Relaxed structures from a DFT study of the reaction SiCl4* → SiCl3* + Cl* on Si-terminated PtSi(011) (axes b < a < c) precovered with 5.1 F per nm²

They can include metastable forms and reference structures, such as a clean host or a free molecule. Learned potentials proposed many of the starting structures, and made any amorphous part.

A slab (F8Pt48Si48), relaxed in rev-vdW-DF2 with the first 48 atoms held:
104
Lattice="13.2958 0 0 -5.9615 11.8844 0 0 0 27.5" pbc="T T F"
Si 6.135 1.099 6
Si 12.101 1.52 6
Si 1.321 4.07 6
Si 7.286 4.491 6
Si -3.494 7.041 6
Si 2.472 7.462 6
Si 4.988 10.012 6
Si -2.342 10.433 6
Pt 3.877 0.831 6.859
Pt 8.06 2.352 6.859
Pt -0.938 3.802 6.859
Pt 3.245 5.323 6.859
Pt 7.544 6.773 6.859
Pt -1.569 8.294 6.859
Pt 2.729 9.744 6.859
Pt 6.912 11.265 6.859
Pt 10.164 0.376 7.21
Pt 1.167 1.826 7.21
Pt 5.35 3.347 7.21
Pt 9.648 4.797 7.21
Pt 0.535 6.318 7.21
Pt 4.834 7.768 7.21
Pt -4.279 9.289 7.21
Pt 0.019 10.739 7.21
Si 7.906 0.108 8.069
Si 10.422 2.658 8.069
Si 3.091 3.079 8.069
Si 5.607 5.629 8.069
Si -1.723 6.051 8.069
Si 0.793 8.601 8.069
Si 6.758 9.022 8.069
Si -4.021 11.572 8.069
Si 4.608 0.151 9.099
Si 7.124 2.701 9.099
Si -0.206 3.122 9.099
Si 2.31 5.672 9.099
Si 8.275 6.093 9.099
Si -2.505 8.643 9.099
Si 3.461 9.065 9.099
Si 5.977 11.615 9.099
Pt 0.567 0.984 9.958
Pt 4.866 2.433 9.958
Pt 9.049 3.955 9.958
Pt 0.051 5.405 9.958
Pt 4.234 6.926 9.958
Pt 8.533 8.376 9.958
Pt -0.58 9.897 9.958
Pt 3.719 11.347 9.958
Pt 5.801 9.385 10.243
Pt 6.937 0.466 10.255
Pt 11.174 1.958 10.272
Pt 2.124 3.441 10.264
Pt 6.368 4.952 10.296
Pt -2.692 6.402 10.262
Pt 1.549 7.9 10.277
Pt -3.263 10.868 10.3
Si 2.842 1.304 11.088
Si 8.931 1.633 11.094
Si -1.961 4.263 11.076
Si 4.115 4.624 11.085
Si 6.538 7.254 11.135
Si -0.698 7.589 11.066
Si 1.704 10.216 11.114
Si 7.795 10.536 11.071
Si 9.181 7.553 12.225
Si -0.474 1.237 12.294
Si 5.496 1.651 12.29
Si 7.995 4.198 12.298
Si 0.698 4.599 12.296
Si 3.154 7.154 12.291
Si -1.632 10.133 12.282
Si 4.336 10.557 12.271
Pt 5.136 8.3 12.89
Pt 10.001 5.352 13.045
Pt 0.35 11.327 13.035
Pt 10.479 0.981 13.109
Pt 1.529 2.398 13.062
Pt 5.67 3.957 13.092
Pt 0.841 6.912 13.08
Pt -1.811 7.847 13.148
Pt -3.973 9.821 13.126
Pt 6.66 10.856 13.069
Pt 3.546 0.422 13.176
Pt 7.8 1.901 13.17
Pt -1.261 3.401 13.176
Pt 2.998 4.872 13.165
Pt 2.396 9.347 13.228
Pt 7.268 6.415 13.269
Si 1.267 0.114 14.065
Si 3.763 2.73 14.107
Si 9.764 3.136 14.104
Si -1.052 5.695 14.103
Si 4.981 6.154 14.083
Si 0.129 9.078 14.099
Si 2.633 11.62 14.115
Si 8.019 8.361 14.547
F 6.904 9.07 15.478
F 0.956 0.269 15.632
F 4.632 6.343 15.638
F 4.008 2.548 15.681
F 9.497 3.266 15.679
F -0.839 5.543 15.684
F 9.015 7.748 15.652
F -0.151 9.235 15.669
